First-principles data

Formula & System & Method & Remark & Result \\
\hline
pristine Rh(111) & Zr atom (bonded to 3 N and 5 C) of intact adsorbed ZrCp(NMe2)3, surface concentration Γ = 1.01 nm⁻² & RPBE ΔSCF on r2SCAN+rVV10 geometries & its lab check passed, but had no case like this; its calibration, in a metal, may not carry over; less sure for a transition metal in a compound & Zr 3d5/2 core-level binding energy (CLBE, Fermi-level reference, aligned to one measured peak) 180.44 eV \\
bare m-ZrO2(-111) surface & surface Zr atom (bonded to 6 O and H; 1.3 Å below the adsorbate-free surface's top heavy atom) beside intact adsorbed HfCp(NMe2)3, surface concentration Γ = 0.75 nm⁻² & HSE06 ΔSCF on r2SCAN+rVV10 geometries & its lab check passed, but had no case like this; its calibration, in a metal, may not carry over; less sure, as electrons probably drifted into a level that the hole pulls down; less sure for a transition metal in a compound & Zr 3d5/2 core-level binding energy (CLBE, from the surface's pre-adsorption vacuum level, aligned to one measured peak) 187.01 eV \\
non-crystalline SiO2 carrying 4.1 Si-CH3 terminations per nm² of surface & Zr atom (in Cl3Zr; bonded to 3 Cl, and to O of the surface) of reacted ZrCl4 (split into Cl3Zr (on O) and Cl (on Si)), surface concentration Γ = 0.69 nm⁻² & HSE06 ΔSCF on r2SCAN+rVV10 geometries & its lab check passed, but had no case like this; one small patch, and a learned potential made the glass; its calibration, in a metal, may not carry over; other products may be lower; less sure for a transition metal in a compound & Zr 3d5/2 core-level binding energy (CLBE, from the surface's pre-adsorption vacuum level, aligned to one measured peak) 187.89 eV \\
α-Al2O3 (0001) (hydroxylated, bridging OH: 15.3 nm⁻²) & Zr atom (in C6H18N3Zr; bonded to 3 N, and to 3 O of the surface) of the adsorbed product of the step O-H* + Zr(NMe2)4 → O-Zr(NMe2)3* + HNMe2, surface concentration Γ = 0.73 nm⁻² & HSE06 ΔSCF on r2SCAN+rVV10 geometries & its lab check passed, but had no case like this; its calibration, in a metal, may not carry over; the product may have lower forms; less sure for a transition metal in a compound & Zr 3d5/2 core-level binding energy (CLBE, from the surface's pre-adsorption vacuum level, aligned to one measured peak) 184.56 eV \\
gaseous tetrakis(diethylamido)zirconium (Zr(NEt2)4) & Zr atom (bonded to 4 N), isolated molecule & PBEsol ΔSCF on r2SCAN+rVV10 geometries & its lab check passed, but lacked some of these elements; its calibration, in a metal, may not carry over; less sure for a transition metal in a compound & Zr 3d5/2 core-electron binding energy (CEBE) relative to vacuum after calibration to a single measured line 184.82 eV \\
β-Si3N4(0001) with 6.0 NH2 and 6.0 NH per nm² & Zr atom (in C4H14N3Zr; bonded to 3 N, and to 2 N of the surface) of the adsorbed product of the step N-Zr(NMe2)3* + NH3 → N-Zr(NH2)(NMe2)2* + HNMe2 (earlier: Zr(NMe2)4 binds at N-H and loses NMe2 as HNMe2), coverage 0.67 per nm² & r2SCAN ΔSCF on r2SCAN+rVV10 geometries & its lab check passed, but had no case like this; its calibration, in a metal, may not carry over; the product may have lower forms; less sure for a transition metal in a compound & Zr 3d5/2 core-level binding energy (CLBE, from the surface's pre-adsorption vacuum level, aligned to one measured peak) 184.18 eV \\
bare Si(100) p(2×2) surface with tilted dimers & Zr atom (bonded to 4 Cl, and to 2 Si of the surface) of intact adsorbed ZrCl4, surface concentration Γ = 0.85 nm⁻² & r2SCAN ΔSCF on r2SCAN+rVV10 geometries & its lab check passed, but had no case like this; partly dissociated, with a bond stretched by over 18%; its calibration, in a metal, may not carry over; at best metastable, as a reacted form is lower; less sure, as electrons probably drifted into a level that the hole pulls down; less sure for a transition metal in a compound & Zr 3d5/2 core-level binding energy (CLBE, from the surface's pre-adsorption vacuum level, aligned to one measured peak) 185.88 eV \\
amorphous HfO2 with 6.7 OH per nm² & Zr atom (bonded to 4 N, and to O of the surface) of intact adsorbed Zr(NMe2)4, coverage 0.84 per nm² & HSE06 ΔSCF on r2SCAN+rVV10 geometries & its lab check passed, but had no case like this; one small patch, and a learned potential made the glass; its calibration, in a metal, may not carry over; at best metastable, as a reacted form is lower; a bond of the surface opens; less sure for a transition metal in a compound & Zr 3d5/2 core-level binding energy (CLBE, from the surface's pre-adsorption vacuum level, aligned to one measured peak) 185.23 eV \\